Simulation summary

Ca3Ga2N4 in C2/c, H interstitial (H(i)) / r2SCAN with HSE06 band edges / transition level above valence band (+1/-1): 1.98 eV / transition level below conduction band (+1/-1): 1.20 eV
Ag2NiRhF8 in P2/m / r²SCAN / site moments (Ag): -0.20 μB / site moments (Ni): 1.55 μB / site moments (Rh): -0.13 μB